Calculated properties

Crystal & System & Method & Remark & Activation barrier for moving 10 Å from the ground-state site [eV] \\
\hline
borosilicate glass with four B for every 15 Si, containing one interstitial Ca atom & charge state +2, averaged over cells & r²SCAN+rVV10 on r²SCAN geometries & not checked against measurements; the glass is a bond-switching model & 1.21 \\
an extra Ir atom in amorphous TiO2 & charge +3, mean over cells & PBEsol on r²SCAN geometries & not checked against measurements; a learned potential made the glass & 3.03 \\
La atom dissolved interstitially in amorphous GeO2 & charge state +1, averaged over cells & PBEsol on r²SCAN geometries & not checked against measurements; a learned potential made the glass; a lower path may be missing; charge or spin leaves the guest in some cells & 2.88 \\
Zn atom dissolved interstitially in amorphous MgSiO3 & charge state +2, averaged over cells & r²SCAN+rVV10 on r²SCAN geometries & not checked against measurements; a learned potential made the glass; a lower path may be missing & 2.64 \\
Zn atom dissolved interstitially in amorphous WO3 & charge state +2, averaged over cells & r²SCAN & not checked against measurements; a learned potential made the glass; may be too low, as a lower state was found; a lower path may be missing & 1.51 \\
Mo atom dissolved interstitially in amorphous Ta2O5 & charge state +5, averaged over cells & r²SCAN & not checked against measurements; a learned potential made the glass; a lower path may be missing; a saddle is unconfirmed & 3.27 \\
extra tin atom in amorphous hydrogenated silicon carbide (a-SiC:H) with H content of 42% & charge state 0, averaged over cells & r²SCAN+rVV10 on r²SCAN geometries & not checked against measurements; the glass is a bond-switching model; a lower path may be missing & 2.74 \\
Al atom dissolved interstitially in amorphous GeS2 & charge state 0, averaged over cells & r²SCAN & not checked against measurements; a learned potential made the glass; charge or spin leaves the guest in some cells; the guest binds to a flaw of the glass in some cells; a lower path may be missing & 2.99 \\
an extra W atom in amorphous Si3N4 & charge 0, mean over cells & DD-PBE0 on r²SCAN geometries & not checked against measurements; a learned potential made the glass; the guest binds to a flaw of the glass in some cells; a saddle is unconfirmed; a lower path may be missing; the glass settles at the lowest site, which raises the barrier & 5.28 \\
In atom dissolved interstitially in amorphous WO3 & charge state +3, averaged over cells & r²SCAN & not checked against measurements; a learned potential made the glass; may be too low, as a lower state was found & 2.56 \\
an extra Ir atom in amorphous SiOCN with 11% H & charge 0, mean over cells & r²SCAN & not checked against measurements; the glass is a bond-switching model; a lower path may be missing & 3.42 \\
Co atom dissolved interstitially in amorphous HfAl2O5 & charge state +2, averaged over cells & r²SCAN+rVV10 on r²SCAN geometries & not checked against measurements; a learned potential made the glass; a lower path may be missing & 2.32 \\